Compound; Symmetry; Case; Theory; Remark; Computed band gap [eV]; experiment
CsS2Tb; R-3m, #166; -; HSE06+SOC; doubtful: the k-points may have missed a band edge, or a crossing of bands; 2.90; -
As2Se3; P-3m1, #164; 2D sheet, 3-layer slab; GW (G0W0 from r²SCAN); -; 0.94; bulk As2Se3 (amorphous): optical gap = 1.76 eV (Tauc plot)
RhPd; -; (0001) film, about 9 Å thick ({0001} on the underlying hexagonal axes), with Ni for the outermost Pd; DFT-r2SCAN; -; 0.00; -
AlNi2Ta; Fm-3m, #225; -; DFT-HSE06; -; 0.00; band gap = 0 eV (Heusler, a metal, no gap)
LaNNi2P; Cmcm, #63; -; DFT-r2SCAN; -; 0.00; -
BaGePd2; P63/mmc, #194; -; vdW-DF3-opt1; -; 0.00; -
Ba2Si; Pnma; (010) surface, 13.2 Å film; HSEsol; -; 0.35; -
Ru3Pd4; C2/m; -; BEEF-vdW; -; 0.00; -